Simulation summary

| compound | space group | case | functional | remark | result |
|---|---|---|---|---|---|
| NbSi2 | P6222 | nitrogen interstitial | r2SCAN | not checked against measurements | relative formation energy of N (most stable site = 0) under extreme Nb-rich conditions, at which a native defect forms at no energy cost 0.00 eV; relative formation energy of N (most stable site = 0) under extreme Si-rich conditions, at which a native defect forms at no energy cost 0.80 eV; E_f − E_f,min for N sites at mid-range chemical potentials 0.00 eV |
| Al(111) + 3.6 I nm⁻² (terrace) | - | etch step *AlI2 + *I → AlI3(g) (the Al is an adatom, and takes I from the terrace), 1.10 nm^2 surface supercell | r2SCAN+rVV10 | not checked against measurements; another form of the site takes a further ligand with no barrier | activation barrier 0.01 eV; Ea,rev (from the adsorbed products) 0.33 eV; Ea,overall (largest rise from any state to a later one, incl. desorption) 1.82 eV |
| N vacancy near the interface of Si3N4 on the polar faces of Al0.25Ga0.75N | - | 1.4 Å into the Al0.25Ga0.75N from interface 1, the metal face, (0001), of Al0.25Ga0.75N against Si3N4, total charge +2, reaction: H in the N vacancy → the vacancy + H on a nearby anion | r2SCAN + transition-state theory with a kT/h prefactor | one path at one site in one model; not checked against measurements | log10(k_forward [s⁻¹]), ZPE included, at 125 °C -15.5; log10(k_forward [s⁻¹]), ZPE included, at 400 °C -3.7 |
| a 4-atom Cu cluster on bare RuO2(110) | - | lowest form found, unreacted with the surface | RPBE | the same calculation in r2SCAN+rVV10 missed its lab check; the slab's magnetism may be an artefact | per-atom dissociation energy of the supported cluster into isolated adatoms 0.71 eV; energy cost of splitting off one atom as an isolated adatom 0.99 eV; formation energy per atom relative to the bulk metal 0.61 eV; Eb/n relative to isolated gas-phase atoms (positive = bound) 2.43 eV; dissociation energy into adsorbed 2-atom and 2-atom clusters 0.28 eV |